Calculated properties

Within transition-state theory on optB88-vdW//r2SCAN+rVV10, HfCl4 adsorbed on a full inhibitor layer of FC6H4NH2 (bound by FC6H4NH2 → C6H5NF* + ½ H2; 5.4 per nm²), less one molecule per cell, on bare copper(111) (A = 1.48 nm², P = 10 Pa) (remark: not checked against measurements; with estimated vibrations) is found to have a log10 of the equilibrium site occupancy (fraction of sites) by the intact molecule at 250 °C, neglecting reactions of -8.1.
The reaction O-H* + HfCl4 → O-HfCl3* + HCl at a full inhibitor layer of benzoic acid (bound by PhCOOH + OH* → C7H5O2* + H2O; 5.0 per nm²), less one molecule per cell, on amorphous HfO2 with 6.7 OH per nm² (1.19 nm² cell, gas at 10 Pa) was studied in transition-state theory on r2SCAN+rVV10 (remark: not checked against measurements; a higher saddle may lie on the way; a surface atom is drawn up, over an unknown barrier; an unconfirmed saddle; one patch of a glass that a learned potential made; the inhibitors move aside, over an unknown barrier; with estimated vibrations), where its log10 of the net rate per site in s⁻¹ at 150 °C, ignoring competing reactions equals -2.9, its log10 of the net rate per site in s⁻¹ at 250 °C, ignoring competing reactions equals -2.4 and its log10 of the net rate per site in s⁻¹ at 350 °C, ignoring competing reactions equals -2.1.
Within r2SCAN+rVV10, tricarbonyl(trimethylenemethane)ruthenium adsorbed on a full inhibitor layer of imidazole (bound by imidazole → C3H3N2* + ½ H2; 4.4 per nm²), less one molecule per cell, on bare ruthenium(0001) (1.57 nm² supercell) is found to have a shortest C–H distance between the molecule and an inhibitor (C in the molecule, H in the inhibitor) of 2.53 Å, a height of the precursor's Ru relative to the undisturbed layer's topmost non-H atom of 1.3 Å and a sum of the Bader net atomic charges over the adsorbed molecule of -0.02 e.
MoCl5 adsorbed on a full inhibitor layer of (dimethylamino)trimethylsilane (bound by SiMe3(NMe2) + H* → SiC3H9* + C2H7N; 2.5 per nm²), less one molecule per cell, on SiO2(101) (α-cristobalite, 4.9 single SiOH/nm²) (1.63 nm² supercell) was studied in r2SCAN+rVV10 (remark: not checked against measurements), where its ΔE_ads for the molecularly adsorbed state (negative = stable) equals -0.77 eV.
Within transition-state theory on optB88-vdW//r2SCAN+rVV10, the reaction Mo(cht)(CO)3 → C10H7MoO3* + H* (by C-H scission, on the surface's metal atoms; Mo(cht)(CO)3 = tricarbonyl(cycloheptatriene)molybdenum) at a full inhibitor layer of pyridine (bound by pyridine → C5H4N* + ½ H2; 4.5 per nm²), less one molecule per cell, on clean TiN(100) surface (A = 1.78 nm², P = 10 Pa) (remark: not checked against measurements; a product has no bond to the surface, and might desorb; assumes that the H is carried off; its electronic state is in doubt; with estimated vibrations) is found to have a log10 of the net rate per site in s⁻¹ at 150 °C, ignoring competing reactions of -21.6, a log10 of the net rate per site in s⁻¹ at 250 °C, ignoring competing reactions of -18.1 and a log10 of the net rate per site in s⁻¹ at 350 °C, ignoring competing reactions of -15.7.
Within transition-state theory on optB88-vdW//r2SCAN+rVV10, the reaction MoCl5 → MoCl4* + Cl* at a full inhibitor layer of (dimethylamino)trimethylsilane (bound by SiMe3(NMe2) → SiC3H9* + C2H6N*; 1.2 per nm²), less one molecule per cell, on (110)-oriented W with a (2×1) superstructure of O in threefold hollows (one O per two surface W atoms) (A = 1.70 nm², P = 10 Pa) (remark: not checked against measurements; from a constrained structure, not a true saddle; with estimated vibrations) is found to have a lg(k/s⁻¹) for the reaction starting from the adsorbed state, 400 °C of 8.8.